Computed values

Calculations on rhombohedral ZnIrNiBa (space group #160) with r²SCAN yield an avg. Im ε_inter for λ from 800 to 2500 nm of 32.